crystal  case  functional  remark  result
splitting of Ge(SiH$_3$)$_2$(OH)-SiH$_3$ (model cluster for SiGe) at its Ge–Si bond by the OH⁻ anion together with the N(CH$_3$)$_4$⁺ cation in aqueous medium  3 further explicit waters, etchant at 1 mol/L, its parts already together, associative path  ωB97M-V/C-PCM//B3LYP-D4  this method missed its lab check; no saddle was found, so a constrained structure stands in for it  G(TS2) − G(separated reactants) for the Ge–Si bond-breaking step at 25 °C 72.5 kJ mol⁻¹
OH⁻-induced Si–Si bond breaking in water at a SiH-Si vertex of the H-passivated Si10 cage mimicking Si(111)  3 further explicit waters, etchant at 1 mol/L, associative path  LC-ωPBE-D3(BJ)/SMD//B3LYP-D4  this method missed its lab check; no saddle was found, so a constrained structure stands in for it; in ωB97M-V/SMD it lies below a neighboring minimum, so is no barrier from that side  Gibbs free energy of TS2 (Si–Si bond cleavage) relative to the separated reactants at 25 °C 46.1 kJ mol⁻¹
cleavage of the Si–N bond of the silicon nitride cluster model Si(NHSiH$_3$)$_2$(NH$_2$)-NHSiH$_3$ by HF in aqueous solution  3 further explicit waters, etchant at 1 mol/L, associative path  r²SCAN-D4/SMD//B3LYP-D4  this method missed its lab check; in ωB97M-V/SMD it lies below a neighboring minimum, so is no barrier from that side  ΔG(separated reactants → TS2) at 25 °C with 2 H transfers in TS2 6.2 kJ mol⁻¹
cleavage of the Si(OH)$_2$-O Si-O bond in ring Si(OH)$_2$O(SiH$_2$O) (strained-SiO$_2$ cluster model) by HF in the presence of HCl, in water  3 further explicit waters, etchant at 1 mol/L, its parts already together, associative path  PBE0-D3(BJ)/SMD//B3LYP-D4  this method missed its lab check; no saddle was found, so a constrained structure stands in for it; in ωB97M-V/SMD it lies below a neighboring minimum, so is no barrier from that side  free energy of the second transition state (Si–O bond breaking and hydrogen transfer) with respect to the isolated reactants at 25 °C -23.7 kJ mol⁻¹
the aqueous cleavage of the Si-O bond of Si(OH)2F-OSiH3 (a cluster model of SiO2) by water  6 further explicit waters, in pure water, associative path  r²SCAN-D4/SMD//B3LYP-D4  this method missed its lab check; in ωB97M-V/SMD it lies below a neighboring minimum, so is no barrier from that side  ΔG of TS2 vs. separated reactants (H transfer, 25 °C) 27.1 kJ mol⁻¹; Gibbs free energy of TS3 (H transfer) relative to the separated reactants at 25 °C 35.8 kJ mol⁻¹; Gibbs free energy of the fourth transition state (Si-O bond cleavage) relative to the separated reactants at 25 °C 42.2 kJ mol⁻¹
acid-hydrolytic rupture of the Si–N linkage of SiF$_3$-N(SiH$_3$)$_2$ (a molecular model of silicon nitride) by H$_3$O⁺ in aqueous media  6 further explicit waters, etchant at 1 mol/L, associative path  ωB97M-V/SMD//B3LYP-D4  this method missed its lab check; in ωB97M-V/SMD it lies below a neighboring minimum, so is no barrier from that side; probably too high, as the hydronium must stay beside the bond  ΔG of TS2 vs. separated reactants (H transfer, 25 °C) 22.8 kJ mol⁻¹
aq. Br$_2$ oxidation of Ga(OH)$_2$(H$_2$O)-PH$_2$ (Ga-P bond, GaP cluster model)  3 further explicit waters, etchant at 1 mol/L, multistep oxidation  ωB97M-V/SMD//B3LYP-D4  this method missed its lab check; no saddle was found, so a constrained structure stands in for it; includes the metal's uptake of water; the metal may hold too few waters  G(TS2) − G(separated reactants) for the Ga–P bond-breaking step at 25 °C -158.7 kJ mol⁻¹
the aqueous cleavage of the Si-N bond of Si(OH)3-N(CH3)SiH3 (a cluster model of SiCN) by H3PO4  3 further explicit waters, etchant at 1 mol/L, associative path  r²SCAN-D4/SMD//B3LYP-D4  this method missed its lab check; a structure keeps a stray imaginary mode  G(TS2) − G(separated reactants) for the Si–N bond-breaking step at 25 °C 5.9 kJ mol⁻¹
cleavage of the Si–O bond in the cluster model Si(NH$_2$)$_2$(OH)–OSiH$_3$ of silicon oxynitride by HF with HCl in water  3 further explicit waters, etchant at 1 mol/L, its parts already together, associative path  LC-ωPBE-D3(BJ)/SMD//B3LYP-D4  this method missed its lab check; in ωB97M-V/SMD it lies below a neighboring minimum, so is no barrier from that side  ΔG of TS2 vs. separated reactants (H transfer, 25 °C) -45.8 kJ mol⁻¹; ΔG‡ of TS5 measured from the separated reactants (H-transfer step, 25 °C) -92.6 kJ mol⁻¹; ΔG$_{TS6}$ relative to the separated reactants, H-transfer step, 25 °C -82.5 kJ mol⁻¹
rupture of the Si–Si bond in SiH$_2$F-SiH$_3$ (a cluster representing silicon) by hydrolysis in aqueous medium with H$_3$PO$_4$ as promoter  3 further explicit waters, etchant at 1 mol/L, associative path  PBE0-D3(BJ)/SMD//B3LYP-D4  this method missed its lab check; the vibrations don't confirm a saddle  Gibbs free energy of TS2 (Si–Si bond cleavage) relative to the separated reactants at 25 °C 101.7 kJ mol⁻¹
low-k OSG Si-O scission by HF with H$_3$PO$_4$ (aqueous, cluster model Si(CH$_3$)$_2$(OH)-OSi(OH)$_3$)  3 further explicit waters, etchant at 1 mol/L, its parts already together, associative path  ωB97M-V/C-PCM//B3LYP-D4  this method missed its lab check; in ωB97M-V/SMD it lies below a neighboring minimum, so is no barrier from that side  ΔG of TS2 vs. separated reactants (H transfer, 25 °C) 79.4 kJ mol⁻¹; relative Gibbs energy of TS3 (Si-O scission and H transfer, 25 °C, separated reactants = 0) 80.6 kJ mol⁻¹
F⁻-assisted Ge–Si bond oxidation by H$_2$O$_2$ in water for the GeH$_3$-SiH$_3$ cluster model of SiGe  3 further explicit waters, etchant at 1 mol/L, its parts already together, multistep oxidation  LC-ωPBE-D3(BJ)/SMD//B3LYP-D4  this method missed its lab check; no saddle was found, so a constrained structure stands in for it  G(TS2) − G(separated reactants) for the Ge–Si bond-breaking step at 25 °C 81.0 kJ mol⁻¹
combined attack of HF and H$_3$O⁺ on a Sn(OH)-OSnOH cluster representing SnO with Sn–O bond rupture in aqueous medium  3 further explicit waters, etchant at 1 mol/L, its parts already together, a path on which the metal first binds the new group  PBE0-D3(BJ)/SMD//B3LYP-D4  this method missed its lab check; no saddle was found, so a constrained structure stands in for it; includes the metal's uptake of water; the metal may hold too few waters; forms with a further bridge, which can be much lower, were left out  G(TS2) − G(separated reactants) for the Sn–O bond-breaking step at 25 °C -114.8 kJ mol⁻¹
aqueous reaction of the OH⁻ ion with B(OH)$_2$-OSi(OH)$_3$ (a model cluster for borosilicate glass) that breaks the B–O bond  2 further explicit waters, etchant at 1 mol/L, associative path  ωB97M-V/SMD//B3LYP-D4  this method missed its lab check; in ωB97M-V/SMD it lies below a neighboring minimum, so is no barrier from that side  ΔG(separated reactants → TS2) at 25 °C with 2 H transfers in TS2 3.9 kJ mol⁻¹
Si–N bond cleavage in Si(CH$_2$SiH$_3$)(OH)$_2$-NHSiH$_3$ (a cluster model of SiCN) by H$_2$F$_3$⁻ in aqueous solution  3 further explicit waters, etchant at 1 mol/L, associative path  LC-ωPBE-D3(BJ)/SMD//B3LYP-D4  this method missed its lab check; in ωB97M-V/SMD it lies below a neighboring minimum, so is no barrier from that side  G(TS2) − G(separated reactants) for the Si–N bond-breaking step at 25 °C 7.3 kJ mol⁻¹
aqueous-phase rupture of the Si–O linkage by the HF$_2$⁻ ion in gallium silicate modeled as the cluster SiF$_3$-OGa(OH)$_2$(H$_2$O)  3 further explicit waters, etchant at 1 mol/L, associative path  r²SCAN-D4/SMD//B3LYP-D4  this method missed its lab check; in ωB97M-V/SMD it lies below a neighboring minimum, so is no barrier from that side; includes the metal's uptake of water; the metal may hold too few waters; forms with a further bridge, which can be much lower, were left out  ΔG(separated reactants → TS2) at 25 °C with 2 H transfers in TS2 -46.4 kJ mol⁻¹; free energy of TS4 (3 hydrogen transfers) relative to the isolated reactants at 25 °C -40.5 kJ mol⁻¹